DFT results

amorphous SiO2 with 4.1 OH per nm², H2O adsorbed on a full inhibitor layer of trimethoxy(phenyl)silane (bound by SiPh(OMe)3 + H* → SiC8H11O2* + CH4O; 2.1 per nm²), 1.45 nm² cell, gas at 10 Pa; transition-state theory on r²SCAN+rVV10 (remark: this method missed its lab check on layers' densities and losses; one patch of a glass that a learned potential made; the slab has a lower form); log10(θ) at adsorption-desorption equilibrium for the intact molecule, 250 °C, reactions ignored -5.5
bare TiN(100), reaction [C4H4N]* + Mo(CO)6 → [C4H4N]Mo(CO)5* + CO at a full inhibitor layer of pyrrole (bound by pyrrole → C4H4N* + ½ H2; 3.9 per nm²), 1.78 nm² cell; optB88-vdW//r²SCAN+rVV10 (remark: not checked against measurements; an unconfirmed saddle); E_TS relative to the separated reactants 0.51 eV; E_a from the adsorbed state 1.21 eV
OH/4H-SiC(0001) (one OH on every first-layer Si), reaction Ru(PhEt)(Et-chd) → Ru(PhEt)* + Et-chd (with further changes of bonds; Ru(PhEt)(Et-chd) = (1-ethyl-1,4-cyclohexadiene)(ethylbenzene)ruthenium), slab cell with a surface area of 0.98 nm²; HSE06-D3(BJ)//r²SCAN+rVV10 (remark: not checked against measurements; on the hexagonally stacked one of this polytype's two terraces; other bonds change too); ΔE, separated reactants → separated products 1.80 eV
clean Cu(111), reaction [C6H12BO2]* + HfCl4 → Cl* + [C6H12BO2]HfCl3* at a full inhibitor layer of pinacolborane (bound by HBpin → BC6H12O2* + ½ H2; 2.7 per nm²), slab cell with a surface area of 1.48 nm²; optB88-vdW//r²SCAN+rVV10 (remark: not checked against measurements); reaction energy to the adsorbed products, relative to the separated reactants 0.57 eV
clean Ru(0001), bis(cyclopentadienyl)nickel adsorbed on a full inhibitor layer of (dimethylamino)trimethylsilane (bound by SiMe3(NMe2) → SiC5H14N* + ½ H2; 1.9 per nm²), less one molecule per cell,, lateral cell area 1.57 nm², under 10 Pa of gas; transition-state theory on rev-vdW-DF2//r²SCAN+rVV10 (remark: not checked against measurements; with estimated vibrations); log10(θ) at adsorption-desorption equilibrium for the intact molecule, 250 °C, reactions ignored 0.0
clean Mo(110), Mo(CO)6 adsorbed on a full inhibitor layer of butyltrihydroxysilane (bound by Si(nBu)(OH)3 → SiC4H11O3* + ½ H2; 5.2 per nm²), slab cell with a surface area of 1.54 nm²; transition-state theory on optB88-vdW//r²SCAN+rVV10 (remark: not checked against measurements; the reference layer relaxed to a lower form; with estimated vibrations); log10 of the first-order rate constant for molecular desorption in s⁻¹ at 150 °C 11.3; log10 of the first-order rate constant for molecular desorption in s⁻¹ at 250 °C 12.3; log10 of the first-order rate constant for molecular desorption in s⁻¹ at 350 °C 13.0
chlorinated (-111) face of monoclinic-phase HfO2 with 2.3 singly coordinated and 6.9 bridging Cl ligands per nm², reaction Mo(CO)6 → Mo(CO)5* + CO, slab cell with a surface area of 1.31 nm²; r²SCAN+rVV10 (remark: not checked against measurements; includes the strain of a crowded layer); reaction energy to the adsorbed products, relative to the separated reactants 0.59 eV; ΔE, separated reactants → separated products 0.76 eV; energy required to desorb the gaseous product 0.16 eV
amorphous Si3N4 with 4.3 NH2 and 4.3 NH per nm², tetrakis(dimethylamido)hafnium adsorbed on a full inhibitor layer of (3-aminopropyl)triethoxysilane (bound by APTES → SiC9H22NO3* + H*; 1.7 per nm²), 1.16 nm² cell, gas at 10 Pa; transition-state theory on r²SCAN+rVV10 (remark: not checked against measurements; one patch of a glass that a learned potential made; the reference layer relaxed to a lower form; the slab has a lower form; with estimated vibrations); log10(θ) at adsorption-desorption equilibrium for the intact molecule, 250 °C, reactions ignored -12.0